Computed values

Ba3W2O9 (space group #167) was studied in r²SCAN, where its enthalpy of formation equals -2.92 eV atom⁻¹.